Computed values

TiMoCoSi₂ (space group Imm2) by r²SCAN (remark: the magnetic order is undecided) => largest atomic magnetic moment 0.17 μB, spontaneous magnetization 0.00 T, abs(P(EF)) 0.00 %, E(lowest non-FM order) − E(FM) 0.0 meV per magnetic atom
Li2MgHf2N4 (space group P3m1) by HSE06 => calculated smallest valence-to-conduction band separation at the same k-point 2.39 eV, calculated energy gap including spin-orbit interaction 1.34 eV
Hf₃Ge₂SiO₁₂ (space group C2/c) by r²SCAN => density 8.20 g/cc, energy above the lowest-energy combination of other phases 29 meV atom⁻¹, cohesive energy 6.65 eV atom⁻¹
titanium(IV) phosphide (Ti₃P₄) (space group R3̄m), (0001) surface plane, slab: large by BEEF-vdW, on RPBE's structures => CO adsorption energy (BEEF-vdW) -0.23 eV
Co2Si-type Pd₂Sn by r²SCAN => bulk elastic modulus 144 GPa
Mg4Hf7N12 (space group C2) by HSE06 => magnetization M 0.00 μB per atom
Be₂BPN₄ (space group I4̄2m), (111) surface plane by r²SCAN (remark: may be polar) => surface energy σ 2.91 J m⁻²
Ba2BiInS5 (space group Pnma), (100) surface by r²SCAN+rVV10 => surface energy σ 0.45 J m⁻²
LiAgF₄ (space group C2/c), (010) surface plane by HSE06, as a correction to r²SCAN+rVV10 => IP (HSE06) 10.26 eV, E_vac − E_CBM (HSE06, most stable face) 6.94 eV
Sr5Cu6O8 (space group Im-3m), (110) surface by r²SCAN (remark: perhaps lowered by a distortion) => surface energy σ 0.80 J m⁻²
K₂Pt₈P (space group Amm2), (131) surface plane by GGA-PBEsol => surface energy σ 1.32 J m⁻²
NaNi₂AlO₆ (space group C2/m) by r²SCAN => density 3.88 g/cc, energy above the lowest-energy combination of other phases -12 meV atom⁻¹, cohesive energy 4.83 eV atom⁻¹
AgMg₂InTe₄ (space group P4̄2m) by r²SCAN => magnetization M 0.00 μB per atom
Bi₂ZnO₄ (space group P2₁/c) by HSE06 => calculated bandgap energy 3.80 eV
Mg₄Co₇P₆ (space group Im3̄m) by r²SCAN => shear modulus G 115 GPa, Young's modulus E 280 GPa
Ca₃Bi₂Al₂O₃ (space group R32) by r²SCAN => density 4.81 g/cc, energy above the lowest-energy combination of other phases 19 meV atom⁻¹, cohesive energy 4.82 eV atom⁻¹
Nb₂CSe₂ (space group P3̄m1) by r²SCAN => ΔHf -0.91 eV atom⁻¹
B₂AsP (space group Pna2₁) by r²SCAN+rVV10 => ΔHf -0.29 eV atom⁻¹
PbLa₈Ta₃O₂₁ (space group C2/m) by r²SCANh => calculated bandgap energy 2.32 eV
NiPd₅ (space group P4/nmm) by r²SCAN => density 11.46 g/cc, energy above the lowest-energy combination of other phases 19 meV atom⁻¹, cohesive energy 4.19 eV atom⁻¹, D(EF) 1.21 per eV per atom
YFe2O5 (space group Pbam) by r²SCANh => largest atomic magnetic moment 3.79 μB, spontaneous magnetization 0.00 T, E(lowest non-FM order) − E(FM) -43 meV per magnetic atom
α-LiSiON by DD-RSH-CAM => offset of the lowest direct gap above the band gap calculated with DD-RSH-CAM 0.00 eV
TiSi2 (space group I41/amd), (116) surface by r²SCAN => molecular H₂ adsorption energy (DFT, r2SCAN) -0.45 eV
AgNb2Se4 (space group Cm) by r²SCAN => average volume per atom 23.0 Å³ per atom